Computed values

PBEsol run on Fe6 cluster adsorbed on graphene, lowest-lying isomer found, unreacted with the support (remark: the same calculation in r2SCAN+rVV10 missed its lab check) finished: binding energy per atom against isolated adatoms (positive if bound) = 1.83 eV, energy to detach one atom as an isolated adatom = 2.66 eV, energy per atom relative to the bulk metal = 2.37 eV, binding energy per atom against free atoms (positive if bound) = 3.28 eV, energy to split into adsorbed clusters of 4 and 2 atoms = 3.51 eV, energy to split into adsorbed clusters of 3 and 3 atoms = 3.53 eV
PBEsol run on Al_2/TiN(100) (clean surface), lowest-lying isomer found, unreacted with the support (remark: the same calculation in r2SCAN+rVV10 missed its lab check) finished: binding energy per atom against isolated adatoms (positive if bound) = 0.42 eV, energy to detach one atom as an isolated adatom = 0.84 eV, energy per atom relative to the bulk metal = 0.58 eV, binding energy per atom against free atoms (positive if bound) = 3.23 eV
r2SCAN+rVV10 run on Pd_2 supported on bare W2N(001) with the tetragonal β-Mo2N structure, lowest-lying isomer found, unreacted with the support (remark: this method missed its lab check; rests on an intact structure that is metastable against reacting with the surface; the slab's magnetism may be an artefact; the flat form may be barely stable, or a saddle; the surface is metastable, as it has a lower form) finished: binding energy per atom against isolated adatoms (positive if bound) = -0.59 eV, energy to detach one atom as an isolated adatom = -1.18 eV, binding energy per atom against free atoms (positive if bound) = 4.22 eV
HSE06+D3(BJ)//r2SCAN+rVV10 run on Mn_6 cluster on α-cristobalite SiO2(101) with 4.9 single silanols per nm², lowest-lying isomer found, unreacted with the support (remark: the same calculation in r2SCAN+rVV10 missed its lab check; may include a change of the surface itself; a much lower form may have been missed; rests on an intact structure that is metastable against reacting with the surface; the program warned about an electronic state; its magnetic state differs between methods) finished: binding energy per atom against isolated adatoms (positive if bound) = 0.59 eV
r2SCAN+rVV10 run on Rh ad-cluster of 3 atoms on W(110), lowest-lying isomer found, unreacted with the support (remark: this method missed its lab check) finished: binding energy per atom against isolated adatoms (positive if bound) = 0.10 eV, energy to detach one atom as an isolated adatom = 0.25 eV, energy per atom relative to the bulk metal = -0.63 eV, binding energy per atom against free atoms (positive if bound) = 6.42 eV
RPBE run on Ir ad-cluster of 6 atoms on Cu(100), lowest-lying isomer found, unreacted with the support (remark: the same calculation in r2SCAN+rVV10 missed its lab check; a larger cell may hold a lower, longer shape) finished: binding energy per atom against isolated adatoms (positive if bound) = 1.10 eV, energy to detach one atom as an isolated adatom = 2.14 eV, energy per atom relative to the bulk metal = 1.13 eV, binding energy per atom against free atoms (positive if bound) = 5.40 eV, energy to split into adsorbed clusters of 4 and 2 atoms = 2.28 eV
PBEsol run on homoepitaxial Ru cluster of 2 atoms on Ru(0001), lowest-lying isomer found, unreacted with the support (remark: the same calculation in r2SCAN+rVV10 missed its lab check) finished: binding energy per atom against isolated adatoms (positive if bound) = 0.17 eV, energy to detach one atom as an isolated adatom = 0.34 eV, energy per atom relative to the bulk metal = 1.36 eV, binding energy per atom against free atoms (positive if bound) = 6.41 eV
PBEsol run on monolayer WS2 with an adsorbed Sb_4 cluster, lowest-lying isomer found, unreacted with the support (remark: the same calculation in r2SCAN+rVV10 missed its lab check) finished: binding energy per atom against isolated adatoms (positive if bound) = 2.48 eV, energy to detach one atom as an isolated adatom = 4.06 eV, binding energy per atom against free atoms (positive if bound) = 2.68 eV, energy to split into adsorbed clusters of 2 and 2 atoms = 3.45 eV
PBEsol run on Cu_4 on Si(100)-(2×1) fully terminated by Cl at one Cl per dimer atom, lowest-lying isomer found, unreacted with the support (remark: the same calculation in r2SCAN+rVV10 missed its lab check; an atom lies within the surface; rests on an intact structure that is metastable against reacting with the surface) finished: binding energy per atom against isolated adatoms (positive if bound) = 0.48 eV, energy to detach one atom as an isolated adatom = 0.63 eV, energy per atom relative to the bulk metal = 1.10 eV, binding energy per atom against free atoms (positive if bound) = 2.97 eV, energy to split into adsorbed clusters of 2 and 2 atoms = 1.23 eV
r2SCAN+rVV10 run on Ta_4/TiC(100) (clean surface), lowest-lying isomer found, unreacted with the support (remark: this method missed its lab check) finished: binding energy per atom against isolated adatoms (positive if bound) = 1.00 eV, energy per atom relative to the bulk metal = 1.61 eV, binding energy per atom against free atoms (positive if bound) = 6.70 eV, energy to split into adsorbed clusters of 2 and 2 atoms = 2.86 eV
rev-vdW-DF2 run on monolayer WSe2 with an adsorbed Pt_2 cluster, lowest-lying isomer found, unreacted with the support (remark: the same calculation in r2SCAN+rVV10 missed its lab check; the flat form isn't level) finished: binding energy per atom against isolated adatoms (positive if bound) = 0.23 eV, energy to detach one atom as an isolated adatom = 0.46 eV, energy per atom relative to the bulk metal = 3.00 eV
PBEsol run on a 3-atom Ru cluster on Mo(110), with half a layer of O in threefold hollows (2×1), lowest form found, including any reaction with the surface (remark: the same calculation in r2SCAN+rVV10 missed its lab check; it reacts with the surface, and a lower structure may well be missing) finished: binding energy per atom against isolated adatoms (positive if bound) = 0.69 eV, energy per atom relative to the bulk metal = 1.28 eV, binding energy per atom against free atoms (positive if bound) = 6.49 eV
RPBE run on Ag ad-cluster of 2 atoms on Ta(110), lowest-lying isomer found, unreacted with the support (remark: the same calculation in r2SCAN+rVV10 missed its lab check) finished: binding energy per atom against isolated adatoms (positive if bound) = -0.03 eV, energy to detach one atom as an isolated adatom = -0.06 eV, energy per atom relative to the bulk metal = -0.54 eV, binding energy per atom against free atoms (positive if bound) = 2.56 eV
RPBE run on a 3-atom Co cluster on bare NiSi(010), in the setting Pnma, whose b is the shortest axis, lowest form found, including any reaction with the surface (remark: the same calculation in r2SCAN+rVV10 missed its lab check; may include a change of the surface itself; it reacts with the surface, and a lower structure may well be missing; the thin slab distorts; the surface is metastable, as it has a lower form) finished: binding energy per atom against isolated adatoms (positive if bound) = 0.06 eV, energy per atom relative to the bulk metal = -0.33 eV, binding energy per atom against free atoms (positive if bound) = 4.68 eV
r2SCAN+rVV10 run on Pt_2 adsorbed on pristine β-Mo2N(001), lowest-lying isomer found, unreacted with the support (remark: this method missed its lab check; rests on an intact structure that is metastable against reacting with the surface; the slab's magnetism may be an artefact; the flat form may be barely stable, or a saddle) finished: binding energy per atom against isolated adatoms (positive if bound) = -0.74 eV, energy to detach one atom as an isolated adatom = -1.48 eV, energy per atom relative to the bulk metal = 0.72 eV, binding energy per atom against free atoms (positive if bound) = 5.39 eV
r2SCAN+rVV10 run on Ag ad-cluster of 3 atoms on Ti(0001), lowest-lying isomer found, unreacted with the support (remark: this method missed its lab check; the slab's magnetism may be an artefact) finished: binding energy per atom against isolated adatoms (positive if bound) = 0.17 eV, energy to detach one atom as an isolated adatom = 0.23 eV, energy per atom relative to the bulk metal = -0.01 eV, binding energy per atom against free atoms (positive if bound) = 3.18 eV
HSE06+D3(BJ)//r2SCAN+rVV10 run on ZnO(10-10)-supported Ta_2 (clean surface, wurtzite phase), energetically lowest form found, including reactive binding to the surface (remark: the same calculation in r2SCAN+rVV10 missed its lab check; it reacts with the surface, and a lower structure may well be missing; the program warned about an electronic state) finished: binding energy per atom against isolated adatoms (positive if bound) = 0.91 eV, binding energy per atom against free atoms (positive if bound) = 8.31 eV
r2SCAN+rVV10 run on W_2 adsorbed on pristine β-Si3N4(0001), lowest-lying isomer found, unreacted with the support (remark: this method missed its lab check; rests on an intact structure that is metastable against reacting with the surface; the surface is metastable, as it has a lower form; the flat form isn't level) finished: binding energy per atom against isolated adatoms (positive if bound) = 0.00 eV, energy to detach one atom as an isolated adatom = 0.01 eV, energy per atom relative to the bulk metal = 1.65 eV, binding energy per atom against free atoms (positive if bound) = 6.70 eV
rev-vdW-DF2 run on Cu_3 cluster on the clean α-Al2O3(0001) surface, lowest-lying isomer found, unreacted with the support (remark: the same calculation in r2SCAN+rVV10 missed its lab check; the flat form isn't level) finished: binding energy per atom against isolated adatoms (positive if bound) = 1.08 eV, energy to detach one atom as an isolated adatom = 1.13 eV, energy per atom relative to the bulk metal = 1.45 eV, binding energy per atom against free atoms (positive if bound) = 2.14 eV
PBEsol run on Ir_2 on Ge(100)-(2×1) fully terminated by H at one H per dimer atom, energetically lowest form found, including reactive binding to the surface (remark: the same calculation in r2SCAN+rVV10 missed its lab check; may include a change of the surface itself; it reacts with the surface, and a lower structure may well be missing) finished: binding energy per atom against isolated adatoms (positive if bound) = 0.79 eV, energy per atom relative to the bulk metal = 1.36 eV, binding energy per atom against free atoms (positive if bound) = 7.02 eV
r2SCAN+rVV10 run on Ag ad-cluster of 4 atoms on Ir(111), lowest-lying isomer found, unreacted with the support (remark: this method missed its lab check) finished: binding energy per atom against isolated adatoms (positive if bound) = 0.13 eV, energy to detach one atom as an isolated adatom = 0.20 eV, energy per atom relative to the bulk metal = 0.08 eV, binding energy per atom against free atoms (positive if bound) = 3.09 eV, energy to split into adsorbed clusters of 2 and 2 atoms = 0.35 eV
HSE06+D3(BJ)//r2SCAN+rVV10 run on 2-atom Cu cluster on a single sheet of h-BN, lowest-lying isomer found, unreacted with the support (remark: the same calculation in r2SCAN+rVV10 missed its lab check) finished: binding energy per atom against isolated adatoms (positive if bound) = 1.10 eV, energy to detach one atom as an isolated adatom = 2.20 eV, binding energy per atom against free atoms (positive if bound) = 1.34 eV
r2SCAN+rVV10 run on a 4-atom Co cluster on Ag(111), lowest form found, unreacted with the surface (remark: this method missed its lab check) finished: binding energy per atom against isolated adatoms (positive if bound) = 0.60 eV, energy to detach one atom as an isolated adatom = 1.03 eV, binding energy per atom against free atoms (positive if bound) = 3.21 eV, energy to split into adsorbed clusters of 2 and 2 atoms = 1.52 eV
r2SCAN+rVV10 run on Al_4 cluster on the bare (0001) surface of θ-TaN with Ta as the outermost layer, lowest-lying isomer found, unreacted with the support (remark: this method missed its lab check; a larger cell may hold a lower, longer shape; the program warned about an electronic state; the slab's magnetism may be an artefact) finished: binding energy per atom against isolated adatoms (positive if bound) = 0.32 eV, energy to detach one atom as an isolated adatom = 0.36 eV, energy per atom relative to the bulk metal = -0.76 eV, binding energy per atom against free atoms (positive if bound) = 4.50 eV, energy to split into adsorbed clusters of 2 and 2 atoms = 1.01 eV
HSE06+D3(BJ)//r2SCAN+rVV10 run on W_6/MgO(100) (clean surface), lowest-lying isomer found, unreacted with the support (remark: the same calculation in r2SCAN+rVV10 missed its lab check) finished: binding energy per atom against isolated adatoms (positive if bound) = 3.12 eV, binding energy per atom against free atoms (positive if bound) = 4.82 eV, energy to split into adsorbed clusters of 4 and 2 atoms = 5.20 eV
r2SCAN+rVV10 run on Au_6/TaC(100) (clean surface), lowest-lying isomer found, unreacted with the support (remark: this method missed its lab check; a larger cell may hold a lower, longer shape) finished: binding energy per atom against isolated adatoms (positive if bound) = 0.37 eV, energy to detach one atom as an isolated adatom = 0.66 eV, energy per atom relative to the bulk metal = 0.53 eV, binding energy per atom against free atoms (positive if bound) = 3.28 eV, energy to split into adsorbed clusters of 4 and 2 atoms = 0.83 eV, energy to split into adsorbed clusters of 3 and 3 atoms = 1.13 eV
rev-vdW-DF2 run on a 3-atom Pd cluster on bare monoclinic HfO2(-111), lowest form found, unreacted with the surface (remark: the same calculation in r2SCAN+rVV10 missed its lab check) finished: binding energy per atom against isolated adatoms (positive if bound) = 0.33 eV, energy to detach one atom as an isolated adatom = 0.69 eV, energy per atom relative to the bulk metal = 1.65 eV, binding energy per atom against free atoms (positive if bound) = 2.38 eV
PBEsol run on a 2-atom Ru cluster on a free monolayer of MoS2, with one top S in 16 missing, lowest form found, unreacted with the surface (remark: the same calculation in r2SCAN+rVV10 missed its lab check; each separated part has a vacancy of its own; a cluster changed between flat and heaped in this method; the heaped form may be barely stable, or a saddle) finished: binding energy per atom against isolated adatoms (positive if bound) = -0.06 eV, energy to detach one atom as an isolated adatom = -0.12 eV
RPBE run on clean W-terminated WC(0001) surface with an adsorbed Ir_5 cluster, lowest-lying isomer found, unreacted with the support (remark: the same calculation in r2SCAN+rVV10 missed its lab check; a larger cell may hold a lower, longer shape) finished: binding energy per atom against isolated adatoms (positive if bound) = 0.19 eV, energy to detach one atom as an isolated adatom = 0.27 eV, energy per atom relative to the bulk metal = -0.26 eV, binding energy per atom against free atoms (positive if bound) = 6.79 eV, energy to split into adsorbed clusters of 3 and 2 atoms = 0.62 eV